First-principles data

DFT (r2SCAN) run on InPd4Sc2Y (R-3m), Sc_Y (q = 0), simulation box of 32 atoms finished: average outward breathing displacement of the defect's nearest neighbours = -0.100 Å, largest host-atom relaxation distance = 0.116 Å
DFT (r2SCAN) run on Sc5PtNi4 (P4/mmm), neutral Pt-on-Sc antisite (site 2 of 3), 40-atom cell finished: average outward breathing displacement of the defect's nearest neighbours = 0.020 Å, largest host-atom relaxation distance = 0.304 Å
DFT (r2SCAN) run on Cu2O8Ti3 (C2/m), Va_Ti (q = 0) (site 2 of 2), simulation box of 26 atoms (remark: not the ground state) finished: average outward breathing displacement of the defect's nearest neighbours = 0.152 Å, largest host-atom relaxation distance = 0.292 Å
r²SCAN+rVV10 run on Mo3S2Te6W (Cm), Va_Te (q = 0) (site 5 of 6), simulation box of 24 atoms finished: average outward breathing displacement of the defect's nearest neighbours = -0.047 Å, largest host-atom relaxation distance = 0.058 Å
DFT (r2SCAN) run on ordered Sn0.75Ge0.25O2 (C222), Va_O (q = 0) (site 2 of 3), simulation box of 36 atoms finished: average outward breathing displacement of the defect's nearest neighbours = 0.024 Å, largest host-atom relaxation distance = 0.291 Å
DFT (r2SCAN) run on ordered GaP0.75Sb0.25 (I-42m), Ga_P (q = 0) (site 2 of 2), simulation box of 32 atoms finished: average outward breathing displacement of the defect's nearest neighbours = 0.069 Å, largest host-atom relaxation distance = 0.131 Å
DFT (r2SCAN) run on AuMnPd2 (P4/mmm), Va_Pd (q = 0), simulation box of 32 atoms finished: average outward breathing displacement of the defect's nearest neighbours = -0.034 Å, largest host-atom relaxation distance = 0.062 Å
DFT (r2SCAN) run on YAuSi (P63/mmc), neutral Si vacancy, 24-atom cell finished: average outward breathing displacement of the defect's nearest neighbours = 0.001 Å, largest host-atom relaxation distance = 0.043 Å
DFT (r2SCAN) run on Cs2F6NaTl (Fm-3m), Va_Na (q = 0), simulation box of 40 atoms finished: average outward breathing displacement of the defect's nearest neighbours = 0.083 Å, largest host-atom relaxation distance = 0.083 Å
DFT (r2SCAN) run on Al3Ga2In3N8 (Cmm2), Al_Ga (q = 0) (site 1 of 2), simulation box of 32 atoms finished: average outward breathing displacement of the defect's nearest neighbours = -0.054 Å, largest host-atom relaxation distance = 0.055 Å
DFT (r2SCAN) run on C4Ti5V3 (Cm), Va_V (q = 0) (site 2 of 3), simulation box of 36 atoms finished: average outward breathing displacement of the defect's nearest neighbours = 0.093 Å, largest host-atom relaxation distance = 0.112 Å
DFT (r2SCAN) run on MgScCu4 (F-43m), neutral Mg vacancy, 48-atom cell finished: average outward breathing displacement of the defect's nearest neighbours = -0.025 Å, largest host-atom relaxation distance = 0.195 Å